- La₃NOSe₂ in C2/m, #12: SevenNet-0 (machine-learned potential) Debye temperature from elastic constants 222.6 K
- N₂OTi₂ in Cmc2₁, #36: PBEsol Debye temperature from elastic constants 415.2 K
- BaN₂Sn in I-42d, #122: PBEsol Debye temperature from elastic constants 282.6 K
- AlCu₂Sr in R-3m, #166: PBEsol Debye temperature from elastic constants 299.8 K
- ordered Cs₀.₅Rb₁.₅S in P-4m2, #115: HSEsol Debye temperature from elastic constants 150.4 K
- CaPb₂S₃ in P-3m1, #164: PBEsol Debye temperature from elastic constants 266.3 K
- CrMn2Ga in Fm-3m: SOGGA (remark: doubtful) Debye temperature from elastic constants 510.0 K
- Ni2SnSb in P-6m2: HSE06 Debye temperature from elastic constants 314.3 K
- GaPt₅ in Cmmm, #65: HSE06 Debye temperature from elastic constants 246.4 K
- Cs3RbSe2 in P-4m2: optPBE-vdW Debye temperature from elastic constants 106.0 K
- AsBInP in P3m1, #156: r2SCAN Debye temperature from elastic constants 395.7 K
- O₃S₃W₂ in C2/m, #12: PET-MAD-S 1.6 (machine-learned potential) Debye temperature from elastic constants 322.5 K
- B₃N₂P in Imm2, #44: MACE-MPA-0 (machine-learned potential) Debye temperature from elastic constants 970.9 K
- ordered GaAs₀.₂₅Sb₀.₇₅ in P-4m2, #115: r2SCAN Debye temperature from elastic constants 285.0 K
- Cd₂InKSe₂Te₂ in Fmm2, #42: MACE-MPA-0 (machine-learned potential) Debye temperature from elastic constants 137.6 K
- ordered Sn₀.₂₅Ge₀.₁₂₅Si₀.₆₂₅ in Cmm2, #35: PBEsol Debye temperature from elastic constants 386.6 K